Calculated properties

Calculations on Ga1 Hg3 N1 (space group Pm-3m, cubic) with SevenNet-0 (machine-learned potential) yield an average volume per atom of 22 Å³ per atom.
With PET-OMat-S (machine-learned potential), we obtain for Cr1 N2 Nb1 (space group Imma, orthorhombic) an average volume per atom of 10 Å³ per atom.